{"compound": "ErIr3Si2", "space_group": "Imma", "method": "DFT (PBE)", "density ρ [g cm⁻³]": 13.73, "E_compound − E_competing phases [meV per atom]": 40, "N(E_F) [per eV per atom]": 0.24}
{"compound": "NaScRhAs", "space_group": "F-43m", "method": "r2SCAN+rVV10", "density ρ [g cm⁻³]": 6.39, "E_compound − E_competing phases [meV per atom]": 339, "cohesion energy [eV per atom]": 4.19}